With HSE06, we obtain for tungsten on the gallium site in wurtzite gallium mononitride in P63mc (charge +1, 2 unpaired electrons) (remark: from a small supercell, whose images affect the defect strongly) a W–N distance to the 3 nearest N neighbors of 1.98 Å, a W–N bond-stretching force constant (3 nearest N neighbours) of 14.1 eV/Å², an interatomic distance r(W–N) to the 4th closest N atom of 2.03 Å and a k_stretch(W–N) for the 4th nearest N of 11.8 eV/Å².